Calculated properties

[rev-vdW-DF2//r²SCAN+rVV10] HfF4(100), ligand transfer F* + Si(CH3)3(NMe2) → NMe2* + SiF(CH3)3, which hands NMe2 to a top Hf atom (originally bonded to 6 F), 1.52 nm² cell (remark: r2SCAN+rVV10 missed its lab check on barriers; a lower path may exist): activation energy from the adsorbed state = 1.37 eV, TS energy relative to separated reactants = -0.09 eV, reverse reaction barrier with the products still adsorbed = 0.77 eV, overall barrier height with desorption, max(E_j − E_i) for state j after state i = 1.37 eV
[harmonic transition-state theory on RPBE//rev-vdW-DF2] reaction RhF6* → RhF5* + F* on Si-terminated MnP-type RhSi(011) (axes b < a < c) precovered with 3.8 N(CH3)2 per nm², simulation cell of 1.58 nm² in the surface plane (remark: the layer rearranges into a higher form than its reference, and a lower one may exist; any barrier to entering the layer is left out; may be too fast, as any rise to the separated fragments isn't counted): log10(reaction probability per collision from the gas) at 300 °C, site blocking by the layer ignored = 0.0